Computed values

Crystal & Space group & Theory & Remark & Result \\
\hline
Ca2Cu2SiGe & P-6m2 & HSE12+SOC & doubtful: it relaxed to a cell whose proportions differ from the given one's by over 8% & lowest optical phonon at the zone centre (negative if imaginary) 76.75 cm⁻¹ \\
Ti$_2$TaAl$_3$ & Pmmm & HSE06 & without LO-TO splitting & highest zone-center phonon 322 cm-1 \\
CaPbTe$_2$ & R$\bar{3}$m & PBEsol & - & formation energy -1.0 eV/atom \\
NbW3 & P4/mmm & mBEEF & - & volume 16 Å³/atom \\